Computed values

cubic indium oxide, Ca on the In site, C2-symmetric In site, charge -1 | r2SCAN | d(Ca–O) for the 2 closest O atoms: 2.25 Å | harmonic calcium–oxygen stretch constant for the 2 closest oxygen atoms: 4.6 eV/Å² | interatomic distance r(Ca–O) to the 3rd through 4th closest O atoms: 2.33 Å | Ca–O stretching force constant for the 3rd to 4th nearest O atoms: 2.9 eV/Å² | d(Ca–O) for the 5th–6th nearest O atoms: 2.36 Å | k_stretch(Ca–O) for the 5th–6th nearest O: 2.4 eV/Å²
magnesium oxide, Ca on the Mg site, neutral | HSE06 | d(Ca–O) for the 6 closest O atoms: 2.21 Å | harmonic calcium–oxygen stretch constant for the 6 closest oxygen atoms: 5.2 eV/Å²
rhombohedral indium gallium zinc oxide in R3m, no. 160, Ca on the In site, ordered model, charge -1 | r2SCAN | d(Ca–O) for the 3 closest O atoms: 2.32 Å | harmonic calcium–oxygen stretch constant for the 3 closest oxygen atoms: 3.1 eV/Å² | d(Ca–O) for the 4th–6th nearest O atoms: 2.33 Å | k_stretch(Ca–O) for the 4th–6th nearest O: 2.8 eV/Å²
baddeleyite-type hafnium oxide, Ca on the Hf site, charge -2 | r2SCAN | shortest Ca–O interatomic distance: 2.20 Å | Ca–O stretching force constant for the nearest O atom: 5.3 eV/Å² | Ca–O distance to the 2nd nearest O atom: 2.20 Å | Ca–O stretching force constant for the 2nd nearest O atom: 4.9 eV/Å² | 3rd shortest Ca–O interatomic distance: 2.26 Å | k_stretch(Ca–O) for the 3rd nearest O: 3.9 eV/Å²